DFT results

Compound  Symmetry  System  measured  Functional  Result
corundum-type Ti2O3  -  -  density 4.6 g/cm³ (trigonal), cohesive energy 6.641 eV per atom (heats of formation)  r²SCAN  crystallographic density Dx 4.63 g cm⁻³; energy relative to competing phases -21 meV atom⁻¹; E_coh per atom 6.73 eV atom⁻¹
Mg4HfN4  C2/c  -  -  r²SCAN  computed VBM–CBM gap 0.29 eV
Rh2Si3Bi  P21/m  -  -  r²SCAN  enthalpy of formation -0.48 eV atom⁻¹
(100)-oriented AlWO4 surface  C2/m  -  -  r²SCAN  surface energy per unit area 1.72 J m⁻²
MgAl2ZrN4  Pc  -  -  AFQMC on cohesion (against r2SCAN)  AFQMC correction to E_coh 0.04 eV atom⁻¹
ferberite (FeWO4)  -  -  formation enthalpy -276 kcal/mol (298 K)  r2SCAN+U  enthalpy of formation -2.04 eV atom⁻¹
perovskite KMgH3  -  -  -  r²SCAN  magnetic moment 0.00 μB per atom
Al2Mo3N6  P6322  -  -  r²SCAN  magnetic moment 0.00 μB per atom
LaCuSiTe4  P4/nbm  -  -  r2SCAN+rVV10  enthalpy of formation -0.70 eV atom⁻¹
NiMo2O6  Pbcn  double counting: following, bands: r2scan, kelvin: 600  -  r2SCAN+DMFT at 600 K, paramagnetic  max. long-lived local moment mz (DMFT, PM phase) 1.83 μB; largest equal-time local moment ⟨m_z²⟩^(1/2) from dynamical mean-field theory (DMFT) 1.89 μB
Ti5FePd14  P4/m  double counting: fixed, bands: pbesol, kelvin: 600  -  PBEsol+DMFT at 600 K with a fixed double counting  magnetic-ion character at the poorer band edge in DMFT, set to 0 if gapless or if a wide band determines the gap 0.00 %
Ge3SiTe5  P21/c  -  -  r2SCAN+rVV10  enthalpy of formation -0.06 eV atom⁻¹